Calculated properties

compound; case; method; remark; ⁶⁷Zn quadrupolar coupling constant C_Q [MHz]
amorphous InGaZnO4 generated with a cooling rate of 3 K/ps; Zn atom (bonded to 4 O at 1.85 to 2.09 Å), defect-free, quenched sample 5; LAK on r2SCAN geometries; "such values missed their lab check; a learned potential made the glass"; 26.8